Calculated properties

We ran DFT (r2SCAN) on Ti₂Ba₂Te₅ (Pm, monoclinic) and found that its mass density is 5.39 g cm⁻³, its energy relative to the most stable decomposition products is 81 meV/atom, its cohesive energy is 4.09 eV atom⁻¹ and its density of states at the Fermi level is 0.26 per eV per atom.
We ran DFT (r2SCAN) on Ag₁₇CrK₃₆Sb₁₈ (P-1, triclinic) (remark: the magnetic order is undecided) and found that its magnetic moment per atom is 0.07 μB/atom.